{"compound": "clean Al(110) surface after uptake of 8.9 O atoms/nm²", "system": "surface unit cell of 0.90 nm²", "method": "r²SCAN+rVV10", "remark": "a rebuilt layer, which a real surface needn't reach; this method missed its lab check on level shifts", "vacuum level relative to the Fermi level [eV]": 4.21, "shift in work function (ΔΦ) caused by the surface modification [eV]": 0.04}
{"compound": "ruthenium (0001) surface with adsorbed CN", "system": "1.02 nm² surface supercell", "method": "rev-vdW-DF2", "work function at an adsorbate density of 4.9 nm⁻² [eV]": 6.21, "q_Bader per adsorbate (average, 4.9 nm⁻²) [e]": -0.66, "work function at an adsorbate density of 6.9 nm⁻² [eV]": 6.72, "q_Bader per adsorbate (average, 6.9 nm⁻²) [e]": -0.57, "work function at an adsorbate density of 7.9 nm⁻² [eV]": 6.97, "q_Bader per adsorbate (average, 7.9 nm⁻²) [e]": -0.53}
{"compound": "pseudomorphic Pt on Ta(100)", "system": "1 monolayer", "method": "r²SCAN+rVV10", "electronic work function (EWF) [eV]": 4.90, "d_min(first layer–Ta_sub) [Å]": 2.68, "Bader charge q per atom, first atomic layer [e]": -1.06, "surface-layer spin moment per atom, magnitude, from Hirshfeld analysis [μB]": 0.00, "first moment of the top layer's d-projected DOS relative to E_F [eV]": -3.08}
{"compound": "nickel monosilicide", "space_group": "Pnma", "system": "free-standing (100) slab, 1.79 nm thick,, atomic layers: 28, termination: Si on Ni (both surfaces), as-cut outer layer spacing: 0.87 Å", "method": "RPBE on rescaled r²SCAN geometries", "remark": "this method missed its lab check on elements' work functions", "workfunction ϕ [eV]": 4.74}
{"compound": "initially bare Ag(100), after adsorbing 6.0 Br per nm²", "system": "1.33 nm² cell", "method": "RPBE//r²SCAN+rVV10", "remark": "r2SCAN+rVV10 missed its lab check on level shifts", "vacuum level relative to the Fermi level [eV]": 5.36, "shift in work function (ΔΦ) caused by the surface modification [eV]": 1.31}
{"compound": "Ir/Ir(111)", "system": "1.03 nm² surface supercell", "method": "rev-vdW-DF2", "remark": "lies above a mixture of thinner and denser layers in rev-vdW-DF2", "work function at an adsorbate density of 9.7 nm⁻² [eV]": 5.45, "q_Bader per adsorbate (average, 9.7 nm⁻²) [e]": -0.06, "work function at an adsorbate density of 11.6 nm⁻² [eV]": 5.54, "q_Bader per adsorbate (average, 11.6 nm⁻²) [e]": -0.06, "work function at an adsorbate density of 13.6 nm⁻² [eV]": 5.61, "q_Bader per adsorbate (average, 13.6 nm⁻²) [e]": -0.06}
{"compound": "Nb lattice-matched in-plane to an Au(110) substrate", "system": "2 atomic layers", "method": "r²SCAN+rVV10", "electronic work function (EWF) [eV]": 3.72, "d_min(first layer–Au_sub) [Å]": 2.89, "Bader charge q per atom, first atomic layer [e]": 0.64, "surface-layer spin moment per atom, magnitude, from Hirshfeld analysis [μB]": 0.40, "first moment of the top layer's d-projected DOS relative to E_F [eV]": 0.66}
{"compound": "Fe lattice-matched in-plane to an W(110) substrate", "system": "3 atomic layers", "method": "r²SCAN+rVV10", "electronic work function (EWF) [eV]": 4.26, "d_min(first layer–W_sub) [Å]": 2.57, "Bader charge q per atom, first atomic layer [e]": -0.02, "surface-layer spin moment per atom, magnitude, from Hirshfeld analysis [μB]": 3.09, "first moment of the top layer's d-projected DOS relative to E_F [eV]": -1.14}
{"compound": "clean TiN (100) facet", "system": "full inhibitor layer of isopropanol (bound by iPrOH → C3H7O* + ½ H2), in-plane cell area 1.78 nm², areal density of 5.0 molecules/nm²", "method": "r²SCAN+rVV10", "remark": "its electronic state is in doubt", "electronic work function (eWF) [eV]": 2.89}
{"compound": "pseudomorphic Pd on Pt(110)", "system": "3 monolayers", "method": "r²SCAN+rVV10", "remark": "the slab's magnetism may be an artefact", "electronic work function (EWF) [eV]": 4.81, "d_min(first layer–Pt_sub) [Å]": 2.75, "Bader charge q per atom, first atomic layer [e]": 0.10, "surface-layer spin moment per atom, magnitude, from Hirshfeld analysis [μB]": 0.41, "first moment of the top layer's d-projected DOS relative to E_F [eV]": -1.78}
{"compound": "Nb lattice-matched in-plane to an Rh(100) substrate", "system": "θ = 1 ML", "method": "r²SCAN+rVV10", "electronic work function (EWF) [eV]": 4.88, "d_min(first layer–Rh_sub) [Å]": 2.77, "Bader charge q per atom, first atomic layer [e]": 0.44, "surface-layer spin moment per atom, magnitude, from Hirshfeld analysis [μB]": 0.00, "first moment of the top layer's d-projected DOS relative to E_F [eV]": 0.67}
{"compound": "one Mn atom on free-standing pristine monolayer 1H-NbS2", "system": "where it lands, in a periodic sheet of 48 atoms", "method": "rev-vdW-DF2", "work function on the side with the atom [eV]": 5.74}
{"compound": "pseudomorphic Ag on Ti(0001)", "system": "3 monolayers", "method": "r²SCAN+rVV10", "remark": "the slab's magnetism may be an artefact", "electronic work function (EWF) [eV]": 4.42, "d_min(first layer–Ti_sub) [Å]": 2.88, "surface-layer spin moment per atom, magnitude, from Hirshfeld analysis [μB]": 0.00, "first moment of the top layer's d-projected DOS relative to E_F [eV]": -4.34}
{"compound": "bare Ni(100)", "system": "0.96 nm² cell", "method": "RPBE//r²SCAN+rVV10", "vacuum level relative to the Fermi level [eV]": 4.78}
{"compound": "an adlayer of CN on Al-terminated RuAl(100)", "system": "1.07 nm² cell", "method": "rev-vdW-DF2", "remark": "the surface itself rearranges; at best metastable in rev-vdW-DF2; may be far too high, as forms that rebuild the surface were set aside", "work function at an adsorbate density of 11.2 nm⁻² [eV]": 6.95, "q_Bader per adsorbate (average, 11.2 nm⁻²) [e]": -1.10}
{"compound": "CN adlayer on the Si-terminated TaSi2(10-12) surface", "system": "1.53 nm² surface supercell", "method": "rev-vdW-DF2", "work function at an adsorbate density of 6.5 nm⁻² [eV]": 6.96, "q_Bader per adsorbate (average, 6.5 nm⁻²) [e]": -1.41}
{"compound": "molybdenum", "space_group": "Im-3m", "system": "free-standing (110) slab, 2.9 nm thick,, 13-atomic-layer slab, ordered H adsorption on the top side at a coverage of 7.1 × 10¹⁴ atoms/cm²", "method": "RPBE on rescaled r²SCAN geometries", "remark": "this method missed its lab check on elements' work functions", "mean work function φ (upper and lower surfaces) [eV]": 4.40}
{"compound": "Zn lattice-matched in-plane to an W(100) substrate", "system": "2 atomic layers", "method": "r²SCAN+rVV10", "remark": "the slab's magnetism may be an artefact", "electronic work function (EWF) [eV]": 4.55, "d_min(first layer–W_sub) [Å]": 2.74, "Bader charge q per atom, first atomic layer [e]": -0.08, "surface-layer spin moment per atom, magnitude, from Hirshfeld analysis [μB]": 0.01}
{"compound": "MoSi2", "space_group": "I4/mmm", "system": "free-standing 1.65 nm diameter [110] nanowire, 72 atoms per repeat, as Mo24Si48", "method": "RPBE on rescaled r²SCAN geometries", "remark": "this method missed its lab check on elements' work functions", "workfunction ϕ [eV]": 4.31}
{"compound": "Fe lattice-matched in-plane to an Pt(100) substrate", "system": "2 atomic layers", "method": "r²SCAN+rVV10", "remark": "the program warned about an electronic state", "electronic work function (EWF) [eV]": 4.00, "d_min(first layer–Pt_sub) [Å]": 2.61, "Bader charge q per atom, first atomic layer [e]": 0.36, "surface-layer spin moment per atom, magnitude, from Hirshfeld analysis [μB]": 3.25, "first moment of the top layer's d-projected DOS relative to E_F [eV]": -1.59}
{"compound": "copper", "space_group": "Fm-3m", "system": "free-standing (111) slab, 1.86 nm thick,, 9-atomic-layer slab, ordered N adsorption on the top side at a coverage of 9 × 10¹⁴ atoms/cm²", "method": "r²SCAN", "remark": "this method missed its lab check on elements' work functions; the adsorbed layer is unstable against desorbing as molecules", "mean work function φ (upper and lower surfaces) [eV]": 5.75}
{"compound": "atomic chlorine overlayer on the cobalt (0001) surface", "system": "0.85 nm² surface supercell", "method": "rev-vdW-DF2", "work function at an adsorbate density of 5.9 nm⁻² [eV]": 5.27, "q_Bader per adsorbate (average, 5.9 nm⁻²) [e]": -0.49, "work function at an adsorbate density of 7.1 nm⁻² [eV]": 5.33, "q_Bader per adsorbate (average, 7.1 nm⁻²) [e]": -0.48, "work function at an adsorbate density of 8.2 nm⁻² [eV]": 5.41, "q_Bader per adsorbate (average, 8.2 nm⁻²) [e]": -0.47}
{"compound": "coherently strained Pd film on bare cubic TaN(100)", "system": "2 atomic layers", "method": "r²SCAN+rVV10", "remark": "includes a change of the substrate itself; a form with a torn or sheared substrate is lower; a soft, vacancy-free slab, unlike the real crystal; the slab's layers can slide, which moves energies by 0.2 eV", "electronic work function (EWF) [eV]": 5.06, "d_min(first layer–N_sub) [Å]": 2.18, "Bader charge q per atom, first atomic layer [e]": -0.28, "surface-layer spin moment per atom, magnitude, from Hirshfeld analysis [μB]": 0.00, "first moment of the top layer's d-projected DOS relative to E_F [eV]": -1.34}
{"compound": "W lattice-matched in-plane to an Au(110) substrate", "system": "2 atomic layers", "method": "r²SCAN+rVV10", "electronic work function (EWF) [eV]": 4.03, "d_min(first layer–Au_sub) [Å]": 2.87, "Bader charge q per atom, first atomic layer [e]": 0.42, "surface-layer spin moment per atom, magnitude, from Hirshfeld analysis [μB]": 0.00, "first moment of the top layer's d-projected DOS relative to E_F [eV]": 0.33}
{"compound": "niobium arsenide", "space_group": "I4_1md", "system": "free-standing [100] nanowire (d = 0.44 nm), 3 atoms/cell, cell formula NbAs2", "method": "PBEsol on rescaled r²SCAN geometries", "remark": "this method missed its lab check on elements' work functions", "workfunction ϕ [eV]": 4.31}
{"compound": "rhodium (111) surface with adsorbed CHC", "system": "1.01 nm² surface supercell", "method": "rev-vdW-DF2", "remark": "the surface itself rearranges", "work function at an adsorbate density of 9.9 nm⁻² [eV]": 3.72, "q_Bader per adsorbate (average, 9.9 nm⁻²) [e]": -0.39}
{"compound": "an adlayer of Me-amd on Si-terminated IrSi(011) (axes b < a < c)", "system": "1.57 nm² cell, Me-amd: N,N'-dimethylacetamidinate", "method": "rev-vdW-DF2", "work function at an adsorbate density of 2.5 nm⁻² [eV]": 2.23, "q_Bader per adsorbate (average, 2.5 nm⁻²) [e]": -0.92, "work function at an adsorbate density of 3.2 nm⁻² [eV]": 2.15, "q_Bader per adsorbate (average, 3.2 nm⁻²) [e]": -0.83, "work function at an adsorbate density of 3.8 nm⁻² [eV]": 2.24, "q_Bader per adsorbate (average, 3.8 nm⁻²) [e]": -0.77}
{"compound": "atomic C adlayer on Si-terminated NbSi2(10-12)", "system": "1.53 nm² surface supercell", "method": "rev-vdW-DF2", "remark": "the surface itself rearranges", "work function at an adsorbate density of 2.0 nm⁻² [eV]": 4.81, "q_Bader per adsorbate (average, 2.0 nm⁻²) [e]": -2.06, "work function at an adsorbate density of 3.9 nm⁻² [eV]": 4.91, "q_Bader per adsorbate (average, 3.9 nm⁻²) [e]": -1.98, "work function at an adsorbate density of 10.4 nm⁻² [eV]": 4.68, "q_Bader per adsorbate (average, 10.4 nm⁻²) [e]": -2.13}
{"compound": "Ni lattice-matched in-plane to an W(110) substrate", "system": "2 atomic layers", "method": "r²SCAN+rVV10", "electronic work function (EWF) [eV]": 4.25, "d_min(first layer–W_sub) [Å]": 2.48, "Bader charge q per atom, first atomic layer [e]": -0.27, "surface-layer spin moment per atom, magnitude, from Hirshfeld analysis [μB]": 1.05, "first moment of the top layer's d-projected DOS relative to E_F [eV]": -1.86}
{"compound": "CH3O overlayer on θ-CuAl2(001) with Al termination", "system": "1.46 nm² surface supercell", "method": "rev-vdW-DF2", "remark": "lies above a mixture of thinner and denser layers in rev-vdW-DF2", "work function at an adsorbate density of 4.1 nm⁻² [eV]": 2.58, "q_Bader per adsorbate (average, 4.1 nm⁻²) [e]": -0.98, "work function at an adsorbate density of 6.8 nm⁻² [eV]": 2.15, "q_Bader per adsorbate (average, 6.8 nm⁻²) [e]": -0.96}
{"compound": "CO/RhSi(011) adlayer system with Si termination (MnP-type, b < a < c)", "system": "1.58 nm² surface supercell", "method": "rev-vdW-DF2", "remark": "lies above a mixture of thinner and denser layers in rev-vdW-DF2", "work function at an adsorbate density of 7.6 nm⁻² [eV]": 5.09, "q_Bader per adsorbate (average, 7.6 nm⁻²) [e]": -0.26}
{"compound": "IrAl", "space_group": "Pm-3m", "system": "free-standing [111] nanowire (d = 0.81 nm), 20 atoms/cell, cell formula Al10Ir10", "method": "PBEsol on rescaled r²SCAN geometries", "remark": "this method missed its lab check on elements' work functions", "workfunction ϕ [eV]": 4.80}